intermetallic Mg₃Ag₂Ga₉ (Immm) by r2SCAN => real part of the dielectric constant at a wavelength of 633 nm -20, imaginary part of the dielectric constant at a wavelength of 633 nm 39
YNi4Ag (F-43m) by r2SCAN => real part of the dielectric constant at a wavelength of 633 nm -11, imaginary part of the dielectric constant at a wavelength of 633 nm 23
intermetallic LiMgPd₂In₂ (P-3m1) by r2SCAN => real part of the dielectric constant at a wavelength of 633 nm -7.4, imaginary part of the dielectric constant at a wavelength of 633 nm 8.0
intermetallic La₃Mg₇In₂ (R-3m) by r2SCAN => real part of the dielectric constant at a wavelength of 633 nm -13, imaginary part of the dielectric constant at a wavelength of 633 nm 20
intermetallic LaCu₄Zn₈ (I4/mmm) by r2SCAN => real part of the dielectric constant at a wavelength of 633 nm -9.7, imaginary part of the dielectric constant at a wavelength of 633 nm 23
HfPd5Al (P4/mmm) by r2SCAN => real part of the dielectric constant at a wavelength of 633 nm 23, imaginary part of the dielectric constant at a wavelength of 633 nm 29
intermetallic Mn₃Ni (Fm-3m) by r2SCAN => real part of the dielectric constant at a wavelength of 633 nm 8.1, imaginary part of the dielectric constant at a wavelength of 633 nm 12
Ho2In (P63/mmc) by r2SCAN => real part of the dielectric constant at a wavelength of 633 nm -1.2, imaginary part of the dielectric constant at a wavelength of 633 nm 15
BaYPdSe3 (P21/m) by r2SCAN+rVV10 => real part of the dielectric constant at a wavelength of 633 nm 8.1, imaginary part of the dielectric constant at a wavelength of 633 nm 2.5
intermetallic SrPdPt₂Ga₄ (R-3m) by r2SCAN => real part of the dielectric constant at a wavelength of 633 nm -6.8, imaginary part of the dielectric constant at a wavelength of 633 nm 12
intermetallic YMgRh₂ (P4/mmm) by r2SCAN => real part of the dielectric constant at a wavelength of 633 nm -3.9, imaginary part of the dielectric constant at a wavelength of 633 nm 18
intermetallic ZrNb₂Al₂ (P4/mbm) by r2SCAN => real part of the dielectric constant at a wavelength of 633 nm 6.9, imaginary part of the dielectric constant at a wavelength of 633 nm 18
intermetallic Y₂Al (P6₃/mmc) by r2SCAN => real part of the dielectric constant at a wavelength of 633 nm -1.2, imaginary part of the dielectric constant at a wavelength of 633 nm 14
intermetallic LaCo₂Cu (R-3m) by r2SCAN => real part of the dielectric constant at a wavelength of 633 nm -2.1, imaginary part of the dielectric constant at a wavelength of 633 nm 21
intermetallic Mg₂Pd₃Ag₂ (R-3m) by r2SCAN => real part of the dielectric constant at a wavelength of 633 nm -8.9, imaginary part of the dielectric constant at a wavelength of 633 nm 12
intermetallic MgPtCuAl (F-43m) by r2SCAN => real part of the dielectric constant at a wavelength of 633 nm -8.7, imaginary part of the dielectric constant at a wavelength of 633 nm 5.0
Ag3Au12Sn (P4/mmm) by r2SCAN => real part of the dielectric constant at a wavelength of 633 nm -13, imaginary part of the dielectric constant at a wavelength of 633 nm 5.6
yttrium tin silicide (Y₂SnSi₂) (P4/mbm) by r2SCAN => real part of the dielectric constant at a wavelength of 633 nm -4.2, imaginary part of the dielectric constant at a wavelength of 633 nm 26
intermetallic PdCuAu₂ (P4/mmm) by r2SCAN => real part of the dielectric constant at a wavelength of 633 nm -9.9, imaginary part of the dielectric constant at a wavelength of 633 nm 14
intermetallic Zn₃Ga (Pm-3m) by r2SCAN => real part of the dielectric constant at a wavelength of 633 nm -27, imaginary part of the dielectric constant at a wavelength of 633 nm 15
Ca3Ni2Zn7 (R-3m) by r2SCAN => real part of the dielectric constant at a wavelength of 633 nm -8.7, imaginary part of the dielectric constant at a wavelength of 633 nm 14
LaNi2Rh3 (P6/mmm) by r2SCAN => real part of the dielectric constant at a wavelength of 633 nm -13, imaginary part of the dielectric constant at a wavelength of 633 nm 27
intermetallic MoRh₅ (Cmmm) by r2SCAN => real part of the dielectric constant at a wavelength of 633 nm -25, imaginary part of the dielectric constant at a wavelength of 633 nm 49
intermetallic Sr₃Cu₂Ga₄ (C2/m) by r2SCAN => real part of the dielectric constant at a wavelength of 633 nm -4.2, imaginary part of the dielectric constant at a wavelength of 633 nm 13
calcium nickel copper silicide (Ca₂Ni₃CuSi₄) (P-4m2) by r2SCAN => real part of the dielectric constant at a wavelength of 633 nm -6.2, imaginary part of the dielectric constant at a wavelength of 633 nm 11
Ag3SiTe4 (I-42m) by r2SCAN+rVV10 => real part of the dielectric constant at a wavelength of 633 nm 7.2, imaginary part of the dielectric constant at a wavelength of 633 nm 4.2
intermetallic Nb₄Ni₂In₅ (P2/m) by r2SCAN => real part of the dielectric constant at a wavelength of 633 nm 4.2, imaginary part of the dielectric constant at a wavelength of 633 nm 24
intermetallic TiTa₄W (C2/m) by r2SCAN => real part of the dielectric constant at a wavelength of 633 nm -2.8, imaginary part of the dielectric constant at a wavelength of 633 nm 13
Rh3B2 (R-3c) by r2SCAN => real part of the dielectric constant at a wavelength of 633 nm -6.5, imaginary part of the dielectric constant at a wavelength of 633 nm 13
barium palladium antimonide (BaPdSb₂) (Cmcm) by r2SCAN+rVV10 => real part of the dielectric constant at a wavelength of 633 nm -1.3, imaginary part of the dielectric constant at a wavelength of 633 nm 13
intermetallic Ba₂MgRh (R3m) by r2SCAN+rVV10 => real part of the dielectric constant at a wavelength of 633 nm -0.82, imaginary part of the dielectric constant at a wavelength of 633 nm 12
CuMgIn2Te4 (I-42m) by r2SCAN+rVV10 => real part of the dielectric constant at a wavelength of 633 nm 8.8, imaginary part of the dielectric constant at a wavelength of 633 nm 4.3